Computed values

Q: What does r²SCAN give for a Zn atom (bonded to 5 O and 1 H; to 5 O without the defect; 1.84 Å from the defect) at an O vacancy holding two H (charge 0; as two H on metals; the missing O was bonded to 1 In and 2 Ga; nearest metals Ga at 2.0 Å, Ga at 2.0 Å, In at 2.4 Å, Zn at 2.9 Å and Zn at 3.0 Å) in amorphous InGaZnO4 (remark: not checked against measurements; a learned potential made the glass; with the core hole its sign may differ)?
A: The initial-state Zn 1s binding-energy shift (relative to its element's mean in the defect-free film) is -0.07 eV and the initial-state Zn 1s binding-energy shift (relative to the same atom without the defect) is 0.09 eV.